First-principles data

Crystal  Space group  Case  Method  Average relaxation-induced bond strain with respect to the ideal as-cut geometry [%]  Maximum internuclear distance across the wire [Å]
Ir  Fm-3m, #225  unsupported nanowire of diameter 2.04 nm with its axis along [100], made, 88 atoms/cell  DFT (r2SCAN)  -0.9  19.4
Cu₂Al₃  P-3m1, #164  unsupported nanowire of diameter 0.86 nm with its axis along [0001], made, 20-atom Al₁₂Cu₈ repeat unit  DFT (r2SCAN)  -0.7  7.1